PBEsol run on tetragonal ZrPd5Zn (P4/mmm) (remark: without LO-TO splitting) finished: highest Γ-point phonon frequency = 248 cm-1